First-principles data

1. diamond cubic Si (space group Fd-3m), Mg on Si's site, net spin 1 μB at charge -1 and 0 μB at charge -2: DD-r2SCAN (remark: such values missed their lab check) vertical optical emission energy, conduction band to defect, charge -1 before capture 0.21 eV, vertical defect-to-conduction-band transition energy, initial charge -2 0.49 eV, vertical emission energy for radiative hole capture at charge state -2 0.66 eV, vertical optical ionization energy, hole to the valence band, initial charge state -1 0.94 eV
2. 4H-SiC (space group P63mc), Be on C's site, on the quasi-cubic site of C, net spin 1 μB at charge -1 and 0 μB at charge -2: HSE (remark: the same atoms are lower as another defect; such energies were too low in their lab check) vertical optical emission energy, conduction band to defect, charge -1 before capture 0.51 eV, vertical defect-to-conduction-band transition energy, initial charge -2 1.34 eV, vertical emission energy for radiative hole capture at charge state -2 1.81 eV, vertical optical ionization energy, hole to the valence band, initial charge state -1 2.63 eV
3. β-Si3N4 (space group P63/m), P on Si's site, net spin 0 μB at charge +1 and 1 μB at charge 0: DD-r2SCAN (remark: one charge is never the lowest (negative U); such values missed their lab check) vertical optical emission energy, conduction band to defect, charge +1 before capture 0.48 eV, vertical defect-to-conduction-band transition energy, initial charge 0 3.77 eV, vertical emission energy for radiative hole capture at charge state 0 3.18 eV, vertical optical ionization energy, hole to the valence band, initial charge state +1 6.47 eV
4. monoclinic HfO2 (space group P21/c), N on O's site, on the O site with 3 Hf neighbours at a mean 2.08 Å, net spin 1 μB at charge +6 and 0 μB at charge +5, in a metastable form at charge +5: HISS (remark: it has rearranged away from the named sites; an unsure charge correction; such values missed their lab check) vertical optical emission energy, conduction band to defect, charge +6 before capture 3.68 eV
5. monoclinic gallium oxide, arsenic incorporated on the oxygen sublattice (As_{O}), on the O site with 4 Ga neighbours at a mean 2.01 Å, net spin 1 μB at charge +4 and 0 μB at charge +3: DD-r2SCAN (remark: it has rearranged away from the named sites; one charge is never the lowest (negative U); an unsure charge correction; such values missed their lab check) vertical optical emission energy, conduction band to defect, charge +4 before capture 1.46 eV, vertical defect-to-conduction-band transition energy, initial charge +3 4.73 eV
6. GaN (gallium nitride), vacancy-scandium pair (V_{N}–Sc_{Ga}), net spin 1 μB at charge +2 and 0 μB at charge +1: HSE (remark: such energies were too low in their lab check) vertical optical emission energy, conduction band to defect, charge +2 before capture 1.94 eV, vertical optical ionization energy, hole to the valence band, initial charge state +2 1.27 eV
7. InGaZnO4 (IGZO) (space group P2/m), rhenium incorporated on the gallium sublattice (Re_{Ga}), with its cations ordered, net spin 1 μB at charge +3 and 2 μB at charge +2: DD-r2SCAN (remark: such values missed their lab check) vertical optical emission energy, conduction band to defect, charge +3 before capture 1.47 eV, vertical defect-to-conduction-band transition energy, initial charge +2 3.58 eV, vertical emission energy for radiative hole capture at charge state +2 0.50 eV, vertical optical ionization energy, hole to the valence band, initial charge state +3 2.61 eV
8. wurtzite AlN (space group P63mc), vacancy of Al, net spin 1 μB at charge -2 and 0 μB at charge -3, in a metastable form at charge -2: DD-r2SCAN (remark: such values missed their lab check) vertical optical emission energy, conduction band to defect, charge -2 before capture 2.37 eV, vertical defect-to-conduction-band transition energy, initial charge -3 4.09 eV, vertical emission energy for radiative hole capture at charge state -3 2.56 eV, vertical optical ionization energy, hole to the valence band, initial charge state -2 4.27 eV
9. alpha-quartz silica, zinc incorporated on the silicon sublattice (Zn_{Si}), net spin 1 μB at charge -1 and 0 μB at charge -2: HISS (remark: such values missed their lab check) vertical optical emission energy, conduction band to defect, charge -1 before capture 3.39 eV, vertical defect-to-conduction-band transition energy, initial charge -2 6.29 eV, vertical emission energy for radiative hole capture at charge state -2 2.68 eV, vertical optical ionization energy, hole to the valence band, initial charge state -1 5.58 eV
10. MgO (space group Fm-3m), P on O's site, net spin 1 μB at charge +2 and 2 μB at charge +1: r²SCAN (remark: one charge is never the lowest (negative U); a lower electronic state was found; such energies were too low in their lab check) vertical optical emission energy, conduction band to defect, charge +2 before capture 1.59 eV, vertical optical ionization energy, hole to the valence band, initial charge state +2 4.10 eV
11. bixbyite indium oxide (space group Ia-3), hydrogen-vacancy pair (H_{i}–V_{O}), net spin 0 μB at charge +3 and 1 μB at charge +2: HSE (remark: one charge is never the lowest (negative U); the pair isn't bound at some charges; the host also self-traps holes; such energies were too low in their lab check) vertical emission energy for radiative hole capture at charge state +2 1.76 eV
12. alpha-Al2O3 (space group R-3c), interstitial H, net spin 1 μB at charge 0 and 0 μB at charge -1: r²SCAN (remark: one charge is never the lowest (negative U); such energies were too low in their lab check) vertical optical emission energy, conduction band to defect, charge 0 before capture 0.62 eV, vertical defect-to-conduction-band transition energy, initial charge -1 5.36 eV, vertical emission energy for radiative hole capture at charge state -1 1.79 eV, vertical optical ionization energy, hole to the valence band, initial charge state 0 6.53 eV